DFT results

Cu2Se3Tl3 (P4mm, no. 99) was studied in anisotropic Eliashberg theory in PBEsol, where its superconducting transition temperature from anisotropic Eliashberg theory equals 0.0 K. IIn2La2 (P6_3/mmc, no. 194) was studied in anisotropic Eliashberg theory in PBEsol, where its superconducting transition temperature from anisotropic Eliashberg theory equals 0.0 K. BaGe2Rh2 (I4/mmm, no. 139) was studied in anisotropic Eliashberg theory in PBEsol, where its superconducting transition temperature from anisotropic Eliashberg theory equals 0.0 K. Within anisotropic Eliashberg theory in PBEsol, LaAl4 (I4/mmm) is found to have a superconducting transition temperature from anisotropic Eliashberg theory of 0.7 K. Within anisotropic Eliashberg theory in PBEsol, Mg2ScY (Fm-3m, no. 225) is found to have a superconducting transition temperature from anisotropic Eliashberg theory of 0.0 K. GaPd2Si (Fm-3m, no. 225) was studied in anisotropic Eliashberg theory in PBEsol, where its superconducting transition temperature from anisotropic Eliashberg theory equals 4.4 K. Within anisotropic Eliashberg theory in PBEsol, Tc2Zr (Fd-3m, no. 227) is found to have a superconducting transition temperature from anisotropic Eliashberg theory of 19.6 K. When Tc2Zr (C14, P63/mmc) is measured, the superconducting temperature is 7.6 K. Re3TcTh2 (P6_3/mmc, no. 194) was studied in anisotropic Eliashberg theory in PBEsol, where its superconducting transition temperature from anisotropic Eliashberg theory equals 2.1 K. Ba2AlSi3 (P-6m2) was studied in anisotropic Eliashberg theory in PBEsol, where its superconducting transition temperature from anisotropic Eliashberg theory equals 7.8 K. Au4Cd2Sr (I4/mmm, no. 139) was studied in anisotropic Eliashberg theory in PBEsol, where its superconducting transition temperature from anisotropic Eliashberg theory equals 0.0 K. AlBeLiPd (F-43m, no. 216) was studied in anisotropic Eliashberg theory in PBEsol, where its superconducting transition temperature from anisotropic Eliashberg theory equals 0.9 K. Hg2Rh (P4/mmm, no. 123) was studied in anisotropic Eliashberg theory in PBEsol, where its superconducting transition temperature from anisotropic Eliashberg theory equals 0.0 K. Within anisotropic Eliashberg theory in PBEsol, TlPb3Se3S (Pm-3m) is found to have a superconducting transition temperature from anisotropic Eliashberg theory of 5.7 K. Heusler AlCu2Hf was studied in anisotropic Eliashberg theory in PBEsol, where its superconducting transition temperature from anisotropic Eliashberg theory equals 0.0 K. Mo5Re3 (P-4m2, no. 115) was studied in anisotropic Eliashberg theory in PBEsol, where its superconducting transition temperature from anisotropic Eliashberg theory equals 16.2 K. BiTh (Fm-3m, no. 225) was studied in anisotropic Eliashberg theory in PBEsol, where its superconducting transition temperature from anisotropic Eliashberg theory equals 0.1 K. Within anisotropic Eliashberg theory in PBEsol, Ra5Ba (Cmmm) is found to have a superconducting transition temperature from anisotropic Eliashberg theory of 0.0 K. Within anisotropic Eliashberg theory in PBEsol, Rh3Sn2Tl (P6/mmm, no. 191) is found to have a superconducting transition temperature from anisotropic Eliashberg theory of 0.0 K. Within anisotropic Eliashberg theory in PBEsol, InPb2Tl (R-3m, no. 166) is found to have a superconducting transition temperature from anisotropic Eliashberg theory of 3.5 K. Within anisotropic Eliashberg theory in PBEsol, Au2TlSb (P-6m2) is found to have a superconducting transition temperature from anisotropic Eliashberg theory of 0.7 K. Nb2O6Rb3 (I4/mmm, no. 139) was studied in anisotropic Eliashberg theory in PBEsol, where its superconducting transition temperature from anisotropic Eliashberg theory equals 0.3 K. Within anisotropic Eliashberg theory in PBEsol, LiMgPtSb (F-43m) is found to have a superconducting transition temperature from anisotropic Eliashberg theory of 0.0 K. PtTcTi2 (Fm-3m, no. 225) was studied in anisotropic Eliashberg theory in PBEsol, where its superconducting transition temperature from anisotropic Eliashberg theory equals 2.0 K. CaGe2Ni2 (I4/mmm, no. 139) was studied in anisotropic Eliashberg theory in PBEsol, where its superconducting transition temperature from anisotropic Eliashberg theory equals 0.3 K.